crystal; system; theory; remark; result
H2S adsorbate on chlorinated P2_1/c HfO2(-111), 2.3 terminal and 6.9 bridging Cl nm⁻²; undissociated, 0.76 molecules/nm²; RPA+rSE@PBEsol//r²SCAN+rVV10; not checked against measurements; ΔE_ads (negative means binding) -0.25 eV
AlCl3 on α-quartz SiO2(0001) with 9.7 geminal silanols per nm²; undissociated, 0.70 molecules/nm²; rev-vdW-DF2//r²SCAN+rVV10; "the same calculation in r2SCAN+rVV10 missed its lab check; counts from the monomer, though the vapour can be largely dimers"; ΔE_ads (negative means binding) -1.45 eV
cyclo[C(CCH2)CHCHCHCH] adsorbed on Al/Ir-terminated IrAl(110); -; optB88-vdW//rev-vdW-DF2; the same calculation in rev-vdW-DF2 missed its lab check; "binding energy to the surface (negative if bound) -2.74 eV; ΔE_f [CH4(g)/H2(g) reference] 7.35 eV"
acetic acid adsorbed on bare Cu(100); coverage 0.99 per nm², intact; r²SCAN+rVV10; this method missed its lab check; ΔE_ads (negative means binding) -0.78 eV
HfCl4 adsorbed on a free monolayer of MoS2; coverage 0.72 per nm², intact; RPA+rSE@PBEsol//r²SCAN+rVV10; not checked against measurements; ΔE_ads (negative means binding) -0.46 eV
CH2CHCCH adsorbed on Mo/Si-terminated tetragonal MoSi2(110); -; rev-vdW-DF2; this method missed its lab check; "binding energy to the surface (negative if bound) -3.42 eV; ΔE_f [CH4(g)/H2(g) reference] 3.48 eV"
aniline adsorbed on hydroxylated wurtzite ZnO(0001), with 5.6 bridging OH per nm²; coverage 0.92 per nm², intact; ωB97M-V//r²SCAN+rVV10; "not checked against measurements; the slab has an unscreened polarization field; a bond of the surface opens"; ΔE_ads (negative means binding) -1.67 eV
ZrCl4 adsorbed on bare Rh(111); coverage 1.01 per nm², intact; vdW-DF2; the same calculation in r2SCAN+rVV10 missed its lab check; ΔE_ads (negative means binding) -1.37 eV